formula & symmetry & case & method & remark & result \\
\hline
Na2OsO4 & P-62m & (10-10) surface, ending in O over O and NaOs, from the bulk band edges & r2SCAN & - & ionisation energy 5.46 eV \\
DyBi2O4Br & P4/mmm & (001) surface, ending in half a plane of Br over Bi, from the bulk band edges & HSE06 & 4f levels left out & CBM depth below vacuum 5.08 eV \\
MgTi$_{2}$O$_{2}$(PO$_{4}$)$_{2}$ & P2$_{1}$/c, no. 14 & F on the O site, Wyckoff position 4e at (0.23, 0.16, 1.0) & HSE06 & further charges may be stable & (+/0) thermodynamic transition level above the valence band edge 3.57 eV; donor ionization energy (+/0) 1.50 eV \\
trigonal Li₃SmSb₂ & #164 & Li on the Sm site & HSE06 & further charges may be stable; 4f levels left out & acceptor ionization energy (0/−) 0.00 eV; (0/−) thermodynamic transition level below the conduction band edge 0.07 eV; (−/2−) thermodynamic transition level above the valence band edge 0.02 eV; (−/2−) thermodynamic transition level below the conduction band edge 0.06 eV \\
SnNbF$_{7}$ & P2$_{1}$/m, no. 11 & F monovacancy, Wyckoff position 2e at (0.38, 0.25, 0.42) & HSE06 & By its imaginary polar vibration the perfect crystal would distort at 0 K, and these numbers are for the undistorted form & (+/0) thermodynamic transition level above the valence band edge 3.19 eV; donor ionization energy (+/0) 1.24 eV \\
RbLuS$_{2}$ (0001) surface & R-3m, no. 166 & terminated by half a plane of Rb, with S beneath & r2SCAN+rVV10 & The ionisation energy lies outside the usual range, so it may be wrong & directionally averaged tensile surface stress 0.0 N/m \\
BiZn$_{2}$VO$_{6}$ & P-1, no. 2 & - & r2SCAN & - & distance to the convex hull 3 meV per atom; cohesive energy (E$_{coh}$) 4.62 eV/atom; density ρ 6.22 g/cc; spin-orbit-corrected formation energy per atom -1.876 eV/atom \\
SnVSbO$_{6}$ (110) surface & P4$_{2}$nm, no. 102 & terminated by 3 O, with Sn$_{2}$V$_{2}$Sb$_{2}$O$_{6}$ beneath, from the bulk band edges & HSE06 & - & ionisation energy 7.17 eV \\
Ba2H3Br & P-3m1 & (0001) surface, ending in half a plane of Br over Ba, from the bulk band edges & r2SCAN & - & CBM depth below vacuum 2.32 eV \\
Mg2Pt3O8 & C2/m & O vacancy, site 4i at 0.1 0 0.36 & r2SCAN with HSE06 band edges & further charges may be stable & acceptor ionization energy (0/−) 2.19 eV; (0/−) thermodynamic transition level below the conduction band edge 0.85 eV \\
GaAlAs (Ga content 25.5%) & F-43m, no. 216 & substitutionally disordered alloy & HSE06 & - & computed E$_{g}$ (with SOC) 1.98 eV; computed minimum direct band gap 2.39 eV; computed band-gap bowing 0.06 eV \\
Gd$_{2}$GeO$_{5}$ (001) surface & P2$_{1}$/c, no. 14 & terminated by O (out of GdO), with Gd, Ge, half a plane of O, O, O, Gd (out of GdO), GdO, O, O, Gd, Ge, 4 O, Ge, Gd, O, O, GdO and GdO beneath, from the bulk band edges & HSE06 & - & ionisation energy 8.38 eV \\
AgTiPS$_{5}$ & P-1, no. 2 & - & r2SCAN+rVV10 & - & overall nucleus-to-nucleus thickness of the 2D sheet 6.38 Å; interlayer d-spacing of the bulk 6.65 Å; min. interlayer contact length 3.37 Å \\
ReB2-type tungsten diboride (10-11) surface & - & B-terminated, with B and W beneath & r2SCAN & - & shift of the outer B atoms toward the vacuum, relative to the slab midplane -0.91 Å \\
LiMg2InSe4 & Pmn21 & Mn on Mg's site & r2SCAN+rVV10 with HSE06 band edges & - & (+/0) thermodynamic transition level above the valence band edge 0.35 eV; donor ionization energy (+/0) 2.76 eV \\
Pb$_{0.244}$Sr$_{0.756}$Se & Fm-3m, no. 225 & substitutionally disordered alloy & r2SCAN+rVV10 & - & ΔE$_{f}$ -1.96 eV/atom \\
2H-WS2 & P63/mmc & W on S's site & HSE06 & - & (+/0) thermodynamic transition level above the valence band edge 0.75 eV; donor ionization energy (+/0) 0.84 eV; acceptor ionization energy (0/−) 1.13 eV; (0/−) thermodynamic transition level below the conduction band edge 0.46 eV \\
ScSbTe$_{3}$ & Pnma, no. 62 & Sn on the Sb site, optimal growth conditions for forming the defect & r2SCAN+rVV10 with HSE06 band edges & - & E$_{f}$(q = 0, E$_{F}$ = E$_{VBM}$) 0.47 eV; E$_{f}$(q = -1, E$_{F}$ = E$_{VBM}$) 0.48 eV \\
MgV$_{2}$O$_{4}$ & I4$_{1}$/a, no. 88 & - & r2SCAN+U & - & ΔE$_{f}$ -2.70 eV/atom \\
Cu$_{2}$SiSe$_{3}$ (010) surface & Cc, no. 9 & CuSiSe$_{2}$-terminated, with CuSe beneath & r2SCAN & - & computed electronic band gap of the surface 0.47 eV \\
chalcopyrite copper gallium telluride (001) surface & - & terminated by half a plane of Te, with CuGa beneath & r2SCAN+rVV10 & - & unoccupied surface-state depth (E$_{c}$ − E$_{ss}$) 0.17 eV; directionally averaged tensile surface stress 0.8 N/m \\
CaMg$_{5}$As$_{4}$ (10-10) surface & P-3m1, no. 164 & terminated by half a plane of CaMg, with Mg$_{2}$As$_{2}$ beneath & r2SCAN & - & shift of the outer Ca atoms toward the vacuum, relative to the slab midplane -0.28 Å; shift of the outer Mg atoms toward the vacuum, relative to the slab midplane -0.81 Å \\
2H-MoS2 & P63/mmc & P on S's site next to a vacancy of Mo & HSE06 & P_S–v_Mo can rearrange into a lower defect & binding energy (energy released on pairing) for (P$_{S}$–V$_{Mo}$)$^{2-}$ formed from P$_{S}^{-}$ + V$_{Mo}^{-}$ 0.81 eV \\
IrPS & P2$_{1}$3, no. 198 & Ir monovacancy & r2SCAN with HSE06 band edges & further charges may be stable & luminescence band width at 300 K for capture of a hole by the defect with charge -1 0.23 eV \\
InGaO3 & R-3 & O vacancy, in the growth that favours it most & r2SCAN with HSE06 band edges & - & E$_{f}$(q = +2, E$_{F}$ = E$_{VBM}$) -4.17 eV; E$_{f}$(q = 0, E$_{F}$ = E$_{VBM}$) 1.35 eV \\
BaTa$_{2}$O$_{6}$ (barium metatantalate) & P-31m, no. 162 & F on the O site & r2SCAN with HSE06 band edges & - & zero-phonon transition energy for hole capture by the q = 0 defect 4.71 eV; relaxation energy for hole capture in charge state 0 1.57 eV; mean phonon energy of the q → q + 1 hole-capture transition with q = 0 56 meV; classical barrier for nonradiative hole capture in charge state 0 1.57 eV; peak photon energy emitted if hole capture by the 0 charge state is radiative 3.14 eV; luminescence band width at 300 K for capture of a hole by the defect with charge 0 0.78 eV \\
ZrTiSe$_{4}$ & C2/m, no. 12 & - & r2SCAN+rVV10 & - & E$_{exf}$ 20.2 meV/Å^2; E$_{exf}$ 79 meV per atom; ionization potential of the 2D sheet 5.63 eV; E$_{vac}$ − E$_{CBM}$ (monolayer) 5.46 eV \\
beta-gallium oxide & C2/m, no. 12 & defect pair of Sn on the Ga site and F on the O site & PBE0 & - & (2+/0) thermodynamic transition level above the valence band edge 4.19 eV \\
orthorhombic cadmium sulphate (CdSO₄) & Cmcm & (110)-oriented surface, top layer half a layer of Cd, then O & r2SCAN & - & surface formation energy 0.72 J m-2 \\
Zn$_{3}$BeTe$_{4}$ & I-42m, no. 121 & Zn self-interstitial & r2SCAN+rVV10 with HSE06 band edges & further charges may be stable & luminescence band width at 300 K for capture of a hole by the defect with charge 0 0.31 eV \\
Bi$_{4}$CoAl$_{7}$O$_{18}$ (001) surface & P2, no. 3 & terminated by Bi (out of BiAl), with 2 O, Al (out of BiAl), O, O and Al$_{2}$O beneath, from the bulk band edges & r2SCAN+U & - & CBM depth below vacuum 2.77 eV \\
C$_{9}$H$_{7}$NO$_{4}$Zn & C2/c, no. 15 & H monovacancy, Wyckoff position 8f (0.23, 0.17, 0.12) & r2SCAN+rVV10 with HSE06 band edges & - & unpaired electron count at charge +1 0.00; unpaired electron count at charge 0 1; unpaired electron count at charge -1 0.00 \\